Q: What does r²SCAN+rVV10 + harmonic transition-state theory on rescaled r²SCAN geometries and vibrations give for migration of the fluorine interstitial in Ag (elemental silver) (Fm-3m) (under 1 bar of F2, as if the solution stayed dilute and no compound formed) (remark: not checked against measurements; beyond the dilute limit, so only a formal value)?
A: The log₁₀ of the permeability Φ (atoms m⁻¹ s⁻¹) at 100 °C is 30.4, the log₁₀ of the permeability Φ (atoms m⁻¹ s⁻¹) at 400 °C is 25.0 and the log₁₀ of the permeability Φ (atoms m⁻¹ s⁻¹) at 800 °C is 22.6.

Q: What does PBEsol + harmonic transition-state theory on rescaled r²SCAN geometries and vibrations give for migration of the bromine interstitial in Rh (rhodium metal) (Fm-3m) (under 1 bar of Br2, as if the solution stayed dilute and no compound formed) (remark: not checked against measurements; the small cell strains the interstitial, raising its energy; the small cell strains the saddle, raising its energy)?
A: The log₁₀ of the permeability Φ (atoms m⁻¹ s⁻¹) at 100 °C is -98.3, the log₁₀ of the permeability Φ (atoms m⁻¹ s⁻¹) at 400 °C is -46.5 and the log₁₀ of the permeability Φ (atoms m⁻¹ s⁻¹) at 800 °C is -22.5.

Task: estimate the r²SCAN + harmonic transition-state theory result for N migration by the interstitial mechanism in IrAl (Pm-3m) (under 1 bar each of NH3 and H2, as if the solution stayed dilute and no compound formed) (remark: not checked against measurements; the real crystal is probably full of vacancies, unlike this ideal one).
Answer: log₁₀ of the permeability Φ (atoms m⁻¹ s⁻¹) at 100 °C -37.8, log₁₀ of the permeability Φ (atoms m⁻¹ s⁻¹) at 400 °C -10.2 and log₁₀ of the permeability Φ (atoms m⁻¹ s⁻¹) at 800 °C 2.9

Q: What does r²SCAN+rVV10 + harmonic transition-state theory on rescaled r²SCAN geometries and vibrations give for migration of the fluorine interstitial in OsAl (Pm-3m) (under 1 bar of F2, as if the solution stayed dilute and no compound formed) (remark: not checked against measurements)?
A: The log₁₀ of the permeability Φ (atoms m⁻¹ s⁻¹) at 100 °C is -2.8, the log₁₀ of the permeability Φ (atoms m⁻¹ s⁻¹) at 400 °C is 6.6 and the log₁₀ of the permeability Φ (atoms m⁻¹ s⁻¹) at 800 °C is 11.0.

Q: What does RPBE + harmonic transition-state theory on rescaled r²SCAN geometries and vibrations give for migration of the argon interstitial in CuAl2 (copper dialuminide) (I4/mcm) (in the fastest direction, along [001], under 1 bar of Ar, as if the solution stayed dilute and no compound formed) (remark: not checked against measurements; the small cell strains the interstitial, raising its energy; the small cell strains the saddle, raising its energy; one saddle of the network is mostly a move of host atoms, with an assumed prefactor)?
A: The log₁₀ of the permeability Φ (atoms m⁻¹ s⁻¹) at 100 °C is -67.7, the log₁₀ of the permeability Φ (atoms m⁻¹ s⁻¹) at 400 °C is -30.9 and the log₁₀ of the permeability Φ (atoms m⁻¹ s⁻¹) at 800 °C is -13.8.

Task: estimate the r²SCAN+rVV10 + harmonic transition-state theory on rescaled r²SCAN geometries and vibrations result for migration of the oxygen interstitial in RuSi (ruthenium monosilicide) (Pm-3m) (under 1 bar of O2, as if the solution stayed dilute and no compound formed) (remark: not checked against measurements; reaching this path from the most stable site may cost more).
Answer: log₁₀ of the permeability Φ (atoms m⁻¹ s⁻¹) at 100 °C -12.0, log₁₀ of the permeability Φ (atoms m⁻¹ s⁻¹) at 400 °C 1.4 and log₁₀ of the permeability Φ (atoms m⁻¹ s⁻¹) at 800 °C 7.6

Q: What does r²SCAN + harmonic transition-state theory give for migration of the hydrogen interstitial in TiAl3 (titanium trialuminide) (I4/mmm) (no tunneling, in the fastest direction, within the (001) plane, under 1 bar of H2, as if the solution stayed dilute and no compound formed) (remark: not checked against measurements)?
A: The log₁₀ of the permeability Φ (atoms m⁻¹ s⁻¹) at 100 °C is 11.1, the log₁₀ of the permeability Φ (atoms m⁻¹ s⁻¹) at 400 °C is 14.8 and the log₁₀ of the permeability Φ (atoms m⁻¹ s⁻¹) at 800 °C is 16.4.

Task: estimate the r²SCAN + harmonic transition-state theory result for N migration by the interstitial mechanism in RhSi (Pnma) (in the fastest direction, along [010], under 1 bar each of NH3 and H2, as if the solution stayed dilute and no compound formed) (remark: not checked against measurements).
Answer: log₁₀ of the permeability Φ (atoms m⁻¹ s⁻¹) at 100 °C -25.6, log₁₀ of the permeability Φ (atoms m⁻¹ s⁻¹) at 400 °C -3.8 and log₁₀ of the permeability Φ (atoms m⁻¹ s⁻¹) at 800 °C 6.5

Task: estimate the PBEsol + harmonic transition-state theory on rescaled r²SCAN geometries and vibrations result for migration of the oxygen interstitial in Pd (palladium) (Fm-3m) (under 1 bar of O2, as if the solution stayed dilute and no compound formed) (remark: the same calculation in r2SCAN missed its lab check on diffusivities; run without spin, though r2SCAN would give the crystal moments).
Answer: log₁₀ of the permeability Φ (atoms m⁻¹ s⁻¹) at 100 °C -4.6, log₁₀ of the permeability Φ (atoms m⁻¹ s⁻¹) at 400 °C 5.5 and log₁₀ of the permeability Φ (atoms m⁻¹ s⁻¹) at 800 °C 10.2

Task: estimate the r²SCAN + harmonic transition-state theory result for migration of the fluorine interstitial in Mo3Al (Pm-3n) (under 1 bar of F2, as if the solution stayed dilute and no compound formed) (remark: not checked against measurements).
Answer: log₁₀ of the permeability Φ (atoms m⁻¹ s⁻¹) at 100 °C -2.5, log₁₀ of the permeability Φ (atoms m⁻¹ s⁻¹) at 400 °C 6.6 and log₁₀ of the permeability Φ (atoms m⁻¹ s⁻¹) at 800 °C 10.9

Task: estimate the RPBE + harmonic transition-state theory on rescaled r²SCAN geometries and vibrations result for migration of the nitrogen interstitial in TiAl (titanium aluminide) (P4/mmm) (in the fastest direction, within the (001) plane, under 1 bar each of NH3 and H2, as if the solution stayed dilute and no compound formed) (remark: not checked against measurements; run without spin, though r2SCAN would give the crystal moments; reaching this path from the most stable site may cost more; beyond the dilute limit, so only a formal value).
Answer: log₁₀ of the permeability Φ (atoms m⁻¹ s⁻¹) at 100 °C 12.6, log₁₀ of the permeability Φ (atoms m⁻¹ s⁻¹) at 400 °C 17.5 and log₁₀ of the permeability Φ (atoms m⁻¹ s⁻¹) at 800 °C 20.0

Task: estimate the r²SCAN + harmonic transition-state theory result for N migration by the interstitial mechanism in Cu (Fm-3m) (under 1 bar of N2, as if the solution stayed dilute and no compound formed) (remark: this method missed its lab check on diffusivities).
Answer: log₁₀ of the permeability Φ (atoms m⁻¹ s⁻¹) at 100 °C -22.5, log₁₀ of the permeability Φ (atoms m⁻¹ s⁻¹) at 400 °C -4.0 and log₁₀ of the permeability Φ (atoms m⁻¹ s⁻¹) at 800 °C 4.6

Task: estimate the PBEsol + harmonic transition-state theory on rescaled r²SCAN geometries and vibrations result for O migration by the interstitial mechanism in Ti2N (P42/mnm) (in the fastest direction, along [001], under 1 bar each of H2O and H2, as if the solution stayed dilute and no compound formed) (remark: not checked against measurements; one saddle of the network is mostly a move of host atoms, with an assumed prefactor; beyond the dilute limit, so only a formal value).
Answer: log₁₀ of the permeability Φ (atoms m⁻¹ s⁻¹) at 100 °C 36.4, log₁₀ of the permeability Φ (atoms m⁻¹ s⁻¹) at 400 °C 29.1 and log₁₀ of the permeability Φ (atoms m⁻¹ s⁻¹) at 800 °C 25.8

Q: What does RPBE + harmonic transition-state theory on rescaled r²SCAN geometries and vibrations give for migration of the oxygen interstitial in TaC (tantalum monocarbide) (Fm-3m) (under 1 bar each of H2O and H2, as if the solution stayed dilute and no compound formed) (remark: not checked against measurements)?
A: The log₁₀ of the permeability Φ (atoms m⁻¹ s⁻¹) at 100 °C is -55.0, the log₁₀ of the permeability Φ (atoms m⁻¹ s⁻¹) at 400 °C is -21.4 and the log₁₀ of the permeability Φ (atoms m⁻¹ s⁻¹) at 800 °C is -5.7.

Task: estimate the PBEsol + harmonic transition-state theory on rescaled r²SCAN geometries and vibrations result for migration of the bromine interstitial in Mo (molybdenum) (Im-3m) (under 1 bar of Br2, as if the solution stayed dilute and no compound formed) (remark: not checked against measurements; the small cell strains the interstitial, raising its energy; the small cell strains the saddle, raising its energy; rough, as the barrier is comparable to kT).
Answer: log₁₀ of the permeability Φ (atoms m⁻¹ s⁻¹) at 100 °C -93.0, log₁₀ of the permeability Φ (atoms m⁻¹ s⁻¹) at 400 °C -44.0 and log₁₀ of the permeability Φ (atoms m⁻¹ s⁻¹) at 800 °C -21.3

Task: estimate the r²SCAN + harmonic transition-state theory result for migration of the hydrogen interstitial in Pt (platinum) (Fm-3m) (no tunneling, under 1 bar of H2, as if the solution stayed dilute and no compound formed) (remark: this method missed its lab check on activation energies; run without spin, though r2SCAN would give the crystal moments; rough, as the barrier is comparable to kT).
Answer: log₁₀ of the permeability Φ (atoms m⁻¹ s⁻¹) at 100 °C 10.9, log₁₀ of the permeability Φ (atoms m⁻¹ s⁻¹) at 400 °C 14.7 and log₁₀ of the permeability Φ (atoms m⁻¹ s⁻¹) at 800 °C 16.4